First-principles data

Rb₃Mg₂HgCl₉ in P3̄m1, trigonal by r2SCAN+rVV10 → electron band mass 0.42 mₑ